GGA-PBEsol gives Sc3Zn4Si2 (space group P-62m) a formation energy of -0.6 eV per atom.

PET-OMAD-S (machine-learned potential) gives Pt₂HgSn₄ (space group R3̄m) a formation energy of -0.4 eV per atom.

SevenNet-0 (machine-learned potential) gives GaAlBP₃ (space group Cm) a formation energy of -0.4 eV per atom.

RPA@r²SCAN predicts that IrCuAl₂ (space group Cmme) has a formation energy of -0.7 eV per atom.

rev-vdW-DF2 gives Nb₁₀Sn₇ (space group P3̄1m) (remark: doubtful: it includes the strain energy of another functional's geometry) a formation energy of -0.1 eV per atom.

r²SCAN predicts that Sc5Ga3N8 (space group P2/m) has a formation energy of -1.4 eV per atom.

GGA-PBEsol predicts that Sc₂MoO₆ (space group I4̄2m) has a formation energy of -2.9 eV per atom.

r²SCAN gives ordered Hg₀.₄Cd₀.₆Se₀.₆Te₀.₄ (space group R3m) a formation energy of -0.5 eV per atom.

HSE predicts that Ni4BSi (space group P4/mmm) has a formation energy of -0.3 eV per atom.

r²SCAN gives Ba₄MnCuSi₆ (space group Fmm2) (remark: not the ground state) a formation energy of -0.4 eV per atom.

r²SCAN gives Sc₆Zn₆SnGe₂ (space group C2/m) a formation energy of -0.5 eV per atom.

GGA-PBEsol predicts that AuAg4In (space group Cmmm) has a formation energy of -0.1 eV per atom.